Q: What does detailed balance with unit sticking on RPBE//rev-vdW-DF2 give for atomic I adsorbed on Si-terminated hexagonal MoSi2(10-11) (remark: the same calculation in rev-vdW-DF2 missed its lab check on binding energies; the surface itself rearranges)?
A: The log10 of the desorption rate constant in s⁻¹ (200 °C) is -7.1, the log10 of the desorption rate constant in s⁻¹ (300 °C) is -3.4 and the log10 of the desorption rate constant in s⁻¹ (400 °C) is -0.8.

Task: estimate the detailed balance with unit sticking on rev-vdW-DF2 result for SiH3Cl/Mo(321) (remark: this method missed its lab check on binding energies; some starts fell apart, so it may be short-lived).
Answer: log10 of the desorption rate constant in s⁻¹ (200 °C) -7.8, log10 of the desorption rate constant in s⁻¹ (300 °C) -3.6 and log10 of the desorption rate constant in s⁻¹ (400 °C) -0.7